Q: What does PBEsol ΔSCF on r²SCAN+rVV10 geometries give for an O atom (in C2H6AlO3; bonded to C and O; accepting an H bond from O) of the adsorbed product of the step O-AlMe2* + O3 → O-AlMe(OOOMe)* (earlier: AlMe3 monomer binds at O-H and loses Me as CH4) on hydroxylated α-Al$_{2}$O$_{3}$(0001) termination with 15.3 μ-OH/nm² (coverage 0.73 per nm²) (remark: not checked against measurements; the product may have lower forms; less sure, as electrons probably drifted into a level that the hole pulls down)?
A: The O 1s core-level shift (CLS) from O bonded to O in the free O$_{3}$ molecule is -4.15 eV.

Task: estimate the transition-state theory with Eckart tunneling on PW6B95-D3(BJ)//ωB97X-D3(BJ) result for the reaction of MoO$_{2}$Cl$_{2}$ with SiH$_{4}$ to form MoO$_{2}$(SiH$_{3}$)Cl and HCl in the gas phase (remark: not checked against measurements).
Answer: common logarithm of the high-pressure limiting rate coefficient in cm³ molecule⁻¹ s⁻¹ at 100 °C -35.4, common logarithm of the high-pressure limiting rate coefficient in cm³ molecule⁻¹ s⁻¹ at 200 °C -30.6, common logarithm of the high-pressure limiting rate coefficient in cm³ molecule⁻¹ s⁻¹ at 300 °C -27.4 and common logarithm of the high-pressure limiting rate coefficient in cm³ molecule⁻¹ s⁻¹ at 400 °C -25.1

Task: estimate the r²SCAN+rVV10 result for dicobalt hexacarbonyl tert-butylacetylene adsorbed on bare Rh(111) (coverage 1.01 per nm², intact) (remark: at best metastable, as a reacted form is lower in r2SCAN+rVV10).
Answer: net QTAIM charge of the adsorbate -1.02 e and adsorption-induced work function change -0.67 eV

Task: estimate the rev-vdW-DF2 result for a (10$\bar{1}$1) slab of Pd$_{2}$Si (space group P$\bar{6}$2m) (outer planes as cut: Pd/Pd/Pd/Pd at depths of 0.0/0.3/0.6/1.1 Å) (remark: not checked against measurements).
Answer: surface energy (at mid-range chemical potentials) 1.91 J/m2, surface energy (Si-poor limit) 1.74 J/m2 and surface energy (Si-rich limit) 2.09 J/m2